compound; space group; case; theory; remark; formation energy [eV]
VTaC2; P3; point defect C_i^{×}, 36-atom supercell, referenced to the pure elements; HSE06 hybrid DFT; doubtful: it includes the strain energy of another functional's geometry; -0.48
Ca2Y3S6; C2/m; point defect Xe_i^{×}, 33-atom supercell, referenced to the pure elements; r²SCAN+SOC; doubtful: it includes the strain energy of another functional's geometry; 3.93
CaMg4Rh; Pmma; point defect Mg_Rh^{×}, 24-atom supercell, referenced to the pure elements; PET-OMAD-S (machine-learned potential); -; 1.87
Mo2CoNi; P4/mmm; point defect V_Mo^{×}, 32-atom supercell, referenced to the pure elements; DFT (PBEsol); -; 2.29
Ir3Ni; P-6m2; neutral Ni-on-Ir antisite (next to 9 Ir and 3 Ni), 36-atom cell, Ir-rich; HSE06 hybrid DFT; doubtful: it includes the strain energy of another functional's geometry; -0.31
LaLuCu2O2Se2; P4mm; point defect V_O^{×}, 32-atom supercell, referenced to the pure elements; DFT (PBEsol); -; 6.16
TaNb14Ir; Cmmm; point defect V_Nb^{×} (site 6 of 6), 32-atom supercell, referenced to the pure elements; r²SCAN+SOC; doubtful: it includes the strain energy of another functional's geometry; 3.14
InGa6P7; R3; point defect V_P^{×} (site 3 of 3), 28-atom supercell, referenced to the pure elements; r²SCAN+D3(BJ)-ATM; -; 3.56
Ba2NiGe; R3m; point defect V_Ni^{×}, 28-atom supercell, referenced to the pure elements; optPBE-vdW; doubtful: it includes the strain energy of another functional's geometry; 0.73
ordered YSe0.75S0.25; Pm-3m; point defect V_Se^{×}, 32-atom supercell, referenced to the pure elements; DFT (PBEsol); -; 3.70
Rh3Pt; I4/mmm; point defect V_Rh^{×} (site 2 of 2), 32-atom cell, Pt-rich growth conditions; MACE-MPA-0 (machine-learned potential); -; 1.42
RuFeTe4; P2/m; point defect V_Te^{×} (4-fold site), 24-atom supercell, referenced to the pure elements; WC; doubtful: it includes the strain energy of another functional's geometry; 3.60
ZrPtIn; F-43m; neutral Pt-on-In antisite, 24-atom cell, from the pure elements; SCAN+rVV10; doubtful: it includes the strain energy of another functional's geometry; 0.85
Pb6S2SeTe3; C2; point defect Te_i^{×}, 36-atom supercell, referenced to the pure elements; r²SCAN+rVV10+SOC; doubtful: it includes the strain energy of another functional's geometry; 1.68
BaZn2GeSi; I4mm; neutral Zn-on-Si antisite, 25-atom cell, from the pure elements; DFT (PBEsol); -; 0.26
RbSnCl2I; P-1; point defect Rb_i^{×}, 30-atom supercell, referenced to the pure elements; HSE06 hybrid DFT; -; -0.59